Task: estimate the PET-OMAD-S (machine-learned potential) result for Cd<sub>2</sub>ZnHgS<sub>2</sub>Se<sub>2</sub> (R3m, No. 160) ((1,1) superlattice).
Answer: bulk elastic modulus 58 GPa

Q: What does SevenNet-0 (machine-learned potential) give for TaNbAsP (Pm, No. 6) ((2,2) superlattice)?
A: The polycrystalline shear modulus in the Voigt-Reuss-Hill approximation is 61.24 GPa, the isotropic Young's modulus in the Voigt–Reuss–Hill (VRH) scheme is 164.1 GPa, the Poisson's ratio ν<sub>H</sub> in the Hill approximation is 0.340, the longitudinal sound velocity v<sub>l</sub> (polycrystalline) is 5.221 km s⁻¹, the speed of sound (shear waves, polycrystal) is 2.571 km s⁻¹ and the θ<sub>D</sub>^el is 334.1 K.

Task: estimate the r²SCAN result for In2PSb (R3m).
Answer: crystal density 5.234 g/cm³, nearest-neighbor distance averaged over all atoms 2.632 Å, unit cell dimension a 4.403 Å, unit-cell edge length c 21.68 Å and mean P–neighbor distance (4 nearest neighbors) 2.627 Å

Task: estimate the LDA result for InAlAsP (Pmm2, No. 25).
Answer: volume 23 Å³/atom

Q: What does PBE+D3(BJ) give for an atomically thin sheet of BiSbS<sub>3</sub> (bilayer, parallel stacking, S over Bi)?
A: The bilayer E<sub>bind</sub> per unit area is 0.311 J/m^2.

Q: What does PBE give for Sc<sub>2</sub>TaNbO<sub>8</sub> (Cmmm, No. 65) ((1,1) superlattice)?
A: The formation enthalpy is -3.1 eV atom⁻¹.

Q: What does GW (G0W0 from PBEsol) give for ZnCdSeTe (Pmm2) (1 + 1 superlattice)?
A: The calculated E<sub>g</sub> is 1.2 eV.

Q: What does PBE give for WCrN<sub>2</sub> (Pmma, No. 51) (remark: doubtful)?
A: The volume is 9 Å³/atom.

Task: estimate the PBE+D3(BJ) result for an atomically thin sheet of CdCl<sub>2</sub> (bilayer, parallel stacking, Cl over Cd).
Answer: ionization potential (IP) 8.0 eV

Task: estimate the LDA result for AgCu<sub>2</sub>Sn (Pmm2, No. 25) (remark: doubtful: it includes the strain energy of another functional's geometry).
Answer: formation enthalpy 0.0 eV atom⁻¹

Q: What does LDA give for a sheet of ZrSeTe (remark: doubtful)?
A: The EA is 5.4 eV.

Task: estimate the PBEsol result for BaLaAl<sub>2</sub>Si<sub>2</sub> (P6/mmm, No. 191) ((2,2) superlattice).
Answer: volume 25 Å³/atom

Task: estimate the PBE result for V3Mn3Pb2 (P-6m2).
Answer: D(E) averaged from about 0.4 eV below to about 0.4 eV above E<sub>F</sub> 0.822 states/eV per atom, spin polarization P close to the Fermi level 22.66 % and maximum site-projected spin moment 1.268 μ_B

Q: What does GW (G0W0 from PBE) give for B2 KCl (Pm-3m, No. 221)?
A: The calculated E<sub>g</sub> is 7.5 eV.
When KCl (phase not stated) is measured, the band gap is 8.5 eV (77 K).

Task: estimate the HSE06@PBE result for monoclinic Zn4TeSeS2 (Pm) (2 + 2 superlattice).
Answer: calculated E<sub>g</sub> 1.9 eV

Task: estimate the vdW-DF result for IrPd (P4/mmm, No. 123) ((1,1) superlattice).
Answer: volume 15 Å³/atom